Crystal & Space group & Method & Lattice parameter a [Å] & Cell parameter along the c axis [Å] & Density ρ [g cm⁻³] & ⟨dNN⟩ [Å] & Minimum interatomic distance [Å] \\
\hline
Ge3C & R3m & PBE & 3.664 & 18.45 & 5.339 & 2.148 & 2.015 \\